DFT results

Formula	Symmetry	Case	Theory	Remark	Magnetic moment [μ_B/atom]	lab value
Hf4MnFeIr2	P4/nmm, No. 129	superlattice, 2/2 stacking	GGA-PBEsol	-	0.11	-
TiMn2B	Cmcm, No. 63	-	r²SCAN	-	0.38	-
Co2NiAl	Fm-3m	-	TM	-	0.71	-
FeCo2Zn	Fm-3m	-	WC	-	1.18	-
ErIrGe3	I4mm, No. 107	-	GGA-PBEsol	-	0.49	-
Co2PtPdCu2	P-4m2, No. 115	-	LDA	-	0.72	-
Rb2TiCl5	P4/mmm	-	rMS-RPBEl	-	0.12	-
Co4Ag2AlSn	P4/mmm, No. 123	superlattice, 2/2 stacking	GGA-PBEsol	-	0.37	-
HfCo4Zn	F-43m, No. 216	-	r²SCAN	doubtful	0.94	-
V2FeRu	P4/mmm, No. 123	superlattice, 1/1 stacking	LDA	-	0.33	-
MgFePt2	Pmmm, No. 47	-	OFR2	-	0.91	-
TaNbFe4Pt2	P4/mmm	1 + 1 superlattice	WC	-	0.67	-
Hf2MnNi2	Immm, No. 71	-	N12	doubtful: it relaxed to a cell whose proportions differ from the given one's by over 8%	0.35	-
Fe2CoPt2Ni	P4mm	-	GGA-PBEsol	-	1.47	-
Co3Ga	I4/mmm	-	LDA	-	0.86	-
MnSeS	P-3m1	2 + 2 superlattice	mBEEF	-	1.00	-
L12 MnNi3	Pm-3m	-	LDA	-	0.97	saturation moment per atom = 1.02 μB (Cu3Au type (L1_2))
MnFeAl4	P4/mmm, No. 123	-	LDA	-	0.15	-
Co4Pt2Cu3Ni3	Pmm2	1 + 1 superlattice	GGA-PBEsol	-	0.77	-
Fe4RbKSe4	P4/mmm, No. 123	superlattice, 1/1 stacking	SOGGA	-	1.16	-
Mg4CoCu3	P4/mmm, No. 123	-	PBEsol+SOC	-	0.11	-
W8CoNi	P4/m	1 + 1 superlattice	r²SCAN	-	0.22	-
MnRuAs2P2	P2/m, No. 10	superlattice, 1/1 stacking	LDA	-	0.17	-
NiPtAuZn	P4/mmm, No. 123	superlattice, 2/2 stacking	r²SCAN	-	0.16	-
Ti6CN2	P-31m, No. 162	-	GGA-PBEsol	doubtful	0.07	-
FeCoC	P2/m, No. 10	superlattice, 1/1 stacking	r2SCAN+SOC	-	0.65	-
Ni3Cu	Imm2, No. 44	-	r2SCAN-L	-	0.40	-
Fe4MnCoPt2	P-6m2, No. 187	superlattice, 1/1 stacking	optB88-vdW	doubtful	1.27	-
RuPtCoNi2Al3	R3m	1 + 1 superlattice	HISS	-	0.53	-
MnCuCo4Sn2	P4/mmm, No. 123	superlattice, 1/1 stacking	HSE	doubtful: it relaxed to a cell whose proportions differ from the given one's by over 8%	1.40	-
Pt2Pd2Ni2AlGa	Pmmm, No. 47	superlattice, 2/2 stacking	r²SCAN	-	0.21	-
Mo2CoNi	I4/mmm	-	SCAN+rVV10	-	0.23	-